Calculated properties

r²SCAN run on CaYNi (Cmcm) finished: magnetic moment per atom = 0.00 Bohr magnetons per atom
r²SCAN run on Na3Mg2Ga9 (Immm) finished: magnetic moment per atom = 0.00 Bohr magnetons per atom
r²SCAN run on tetragonal TaCuGa₂ (P4/mmm, No. 123) finished: magnetic moment per atom = 0.00 Bohr magnetons per atom
r²SCAN run on trigonal ZrGe₂O₆ (P-31m, No. 162) finished: magnetic moment per atom = 0.00 Bohr magnetons per atom
r²SCAN run on TlPaO3 (Pm-3m) finished: magnetic moment per atom = 0.00 Bohr magnetons per atom
r²SCAN run on rhombohedral Cd₃Al₂Se₆ (R3, No. 146) finished: magnetic moment per atom = 0.00 Bohr magnetons per atom
r2SCAN+rVV10 run on orthorhombic SrAg₂SiS₄ (I222, No. 23) finished: magnetic moment per atom = 0.00 Bohr magnetons per atom
r²SCAN run on rhombohedral Ir₂Pb₃ (R-3c, No. 167) finished: magnetic moment per atom = 0.00 Bohr magnetons per atom
r²SCAN run on tetragonal ordered Ba₀.₅Ca₀.₅Te₂ (P4/nbm, No. 125) finished: magnetic moment per atom = 0.00 Bohr magnetons per atom
r²SCAN run on orthorhombic NaBH₄ finished: magnetic moment per atom = 0.00 Bohr magnetons per atom
r²SCAN run on rhombohedral ordered MgTe₀.₅Se₀.₅ (R3m, No. 160) finished: magnetic moment per atom = 0.00 Bohr magnetons per atom
r²SCAN run on monoclinic K₂AgF₄ (P2₁/c, No. 14) (remark: the magnetic order is undecided) finished: magnetic moment per atom = 0.14 Bohr magnetons per atom
r²SCAN run on NaGeN (P63mc) finished: magnetic moment per atom = 0.00 Bohr magnetons per atom
r²SCAN run on Sc7Ge2Te2 (Imm2) finished: magnetic moment per atom = 0.00 Bohr magnetons per atom
r²SCAN run on orthorhombic YNb₂O₅N (Pnma, No. 62) finished: magnetic moment per atom = 0.00 Bohr magnetons per atom
r²SCAN run on spinel Cd₂GeO₄ finished: magnetic moment per atom = 0.00 Bohr magnetons per atom
r²SCAN run on rhombohedral Mn₄Co₈GaSi₃ (R-3m, No. 166) finished: magnetic moment per atom = 1.19 Bohr magnetons per atom
r²SCAN run on Sc2C (P-3m1) finished: magnetic moment per atom = 0.00 Bohr magnetons per atom
r2SCAN+D4 run on trigonal GeAs₄Te₇ (P-3m1, No. 164) finished: magnetic moment per atom = 0.00 Bohr magnetons per atom
r²SCAN run on Sc3CoP2 (Pnma) finished: magnetic moment per atom = 0.00 Bohr magnetons per atom
r²SCAN run on Ca2Al3Si (R-3m) finished: magnetic moment per atom = 0.00 Bohr magnetons per atom
r2SCAN+rVV10 run on monoclinic Hg₃In₂Te₆ (C2, No. 5) finished: magnetic moment per atom = 0.00 Bohr magnetons per atom
r2SCAN+U run on LiMn2F7 (C2/c) (remark: the magnetic order is undecided) finished: magnetic moment per atom = 0.80 Bohr magnetons per atom
HSE06+D3 run on orthorhombic POBr₃ (Pnma, No. 62) finished: magnetic moment per atom = 0.00 Bohr magnetons per atom
HSE06 run on Ag2MnGeS4 (I-4) finished: magnetic moment per atom = 0.00 Bohr magnetons per atom
r2SCAN+rVV10 run on trigonal CaThI₆ (P-31c, No. 163) finished: magnetic moment per atom = 0.00 Bohr magnetons per atom
r2SCAN+U run on monoclinic Mn₃Sn(PO₄)₄ (Pm, No. 6) finished: magnetic moment per atom = 0.00 Bohr magnetons per atom
r²SCAN run on TiVGeC (P-3m1) finished: magnetic moment per atom = 0.00 Bohr magnetons per atom
r²SCAN run on L10 MnPt finished: magnetic moment per atom = 0.00 Bohr magnetons per atom
r²SCAN run on trigonal GaIr₂O₆ (P321, No. 150) (remark: the magnetic order is undecided) finished: magnetic moment per atom = 0.00 Bohr magnetons per atom
HSE06+D3 run on orthorhombic As₄S₃ (Pnma, No. 62) finished: magnetic moment per atom = 0.00 Bohr magnetons per atom
r2SCAN+rVV10 run on rock-salt PbSe finished: magnetic moment per atom = 0.00 Bohr magnetons per atom